Simulation summary

Within r²SCAN+U, the (110) face of FeSbO2F2 (C2/c) is found to have a surface energy σ of 0.67 J/m².
NiBa3O4 (R-3) was studied in r²SCAN+U, where its theoretical density equals 5.99 g/cm³ and its energy above the lowest-energy combination of other phases equals 30 meV atom⁻¹.
Na2Zn9Al8 (R-3m) was studied in r²SCAN, where its theoretical density equals 4.41 g/cm³, its energy above the lowest-energy combination of other phases equals 60 meV atom⁻¹, its energy of cohesion equals 2.32 eV per atom and its total DOS at the Fermi energy equals 0.32 per eV per atom.
Within Boltzmann equation in r²SCAN, ZnSb2 (P21/c) (temperature: 300) is found to have a BTE-calculated mean phonon thermal conductivity κph at 300 K using the r²SCAN functional of 6.73 W m⁻¹ K⁻¹, a lattice thermal conductivity along the least conductive direction at 300 K (BTE, r2SCAN) of 5.53 W m⁻¹ K⁻¹, a ratio of largest to smallest principal lattice thermal conductivity at 300 K from the phonon Boltzmann equation at the r²SCAN level of 1.59, a mean relative phonon linewidth at 300 K (BTE, r2SCAN) of 0.92 % and an off-diagonal share of the lattice thermal conductivity at 300 K from r2SCAN Boltzmann transport of 1.65 %.